First-principles data

Task: estimate the GGA-PBEsol result for monoclinic SnSi₅C₆ (space group C2) (ε_biax = +0.8% in the (100) plane).
Answer: effective mass of electrons 0.29 m_e

Q: What does r²SCAN give for rhombohedral perovskite potassium niobium oxide?
A: The effective mass of electrons is 0.79 m_e.

Task: estimate the GGA-PBEsol result for rhombohedral TiMg₂GeO₆ (space group R3) (under uniaxial strain of -1.6% in the [0001] direction).
Answer: effective mass of electrons 1.37 m_e

Q: What does PBE+D3(BJ) give for Hf2ZrS6 (space group P-3m1)?
A: The effective mass of electrons is 0.60 m_e.

Q: What does GGA-PBEsol give for Li6ZnS4 (space group P63mc)?
A: The effective mass of electrons is 0.35 m_e.

Q: What does PBE+D3(BJ) give for cubic perovskite cesium magnesium fluoride (+3% [111] uniaxial strain, lateral dimensions fixed)?
A: The effective mass of electrons is 0.44 m_e.

Q: What does mBJ give for orthorhombic Sn₂PbSrO₆ (space group Pmm2)?
A: The effective mass of electrons is 0.28 m_e.

Q: What does GGA-PBE give for monoclinic ordered Hf₀.₅Zr₀.₅SnO₄ (space group Pm) (cell parameters taken from HfZrTi₂O₈)?
A: The effective mass of electrons is 0.63 m_e.

Task: estimate the LDA result for cubic thoria (ε_biax = -2% in the (001) plane) (remark: doubtful).
Answer: effective mass of electrons 1.42 m_e

Task: estimate the PBE+D3(BJ) result for trigonal ordered Cd₀.₅Zn₀.₅Te (space group P3m1) (ε_biax = +0.75% in the (0001) plane).
Answer: effective mass of electrons 0.08 m_e

Q: What does LDA give for tetragonal InCuGeS₄ (space group I-4) (+2.4% (001) biaxial strain, out-of-plane dimension fixed)?
A: The effective mass of electrons is 0.18 m_e.

Task: estimate the vdW-DF result for monoclinic ordered MgGe₀.₅Si₀.₅N₂ (space group Pc).
Answer: effective mass of electrons 0.31 m_e